r²SCAN gives monoclinic Y₂ZnPdO₆ (space group P2₁/c) a V/N of 11 A^3/atom.
r2SCAN+U+rVV10 shifted to the HSE06 gap predicts that triclinic NaIn₂TiI₆ (space group P1) has a calculated onset energy in excess of the band gap Eg of 0.18 eV, an absorption threshold for vertical transitions at α = 10 μm⁻¹ of 2.18 eV, an absorption coefficient at 589 nm from direct transitions of 9.2 per μm and an ideal solar conversion efficiency of a 0.5 micron thick PV cell without phonon-assisted absorption of 21.0 %.
r2SCAN+rVV10 gives trigonal TlInZrBr₆ (space group P3̄1c) a mean Bader basin volume V_Bader of Tl of 33.3 Å3, a mean Bader basin volume V_Bader of In of 31.1 Å3, a mean Bader basin volume V_Bader of Zr of 12.9 Å3 and a mean Bader basin volume V_Bader of Br of 39.8 Å3.
r²SCAN predicts that cubic HfRhIrAl (space group F4̄3m) has an abs. cross section per particle volume (small sphere in water, 400–700 nm) of 13 μm²/μm³ and an abs. cross section per particle volume (small sphere in water, 700–1350 nm) of 7.6 μm²/μm³.
r²SCAN gives trigonal HfCu₂As₂ (space group P3̄m1) a total DOS at the Fermi energy calculated with SOC of 0.12 per eV per atom.
r²SCAN gives Ca2MgAu2Ga3 (space group Cm) a wavelength at the reflectance minimum of 530 nm and a reflectance at the dip of 55 %.
r²SCAN predicts that rhombohedral Rb₂ScTe₃O₁₂ (space group R3̄m) has a total magnetic moment per atom of 0.1 μB per atom.
r2SCAN+rVV10 predicts that PuIClF (space group R3m) has a distance between the nearest plutonium and fluorine atoms of 2.39 Å, a distance between the nearest plutonium and chlorine atoms of 2.92 Å and a distance between the nearest iodine and fluorine atoms of 3.27 Å.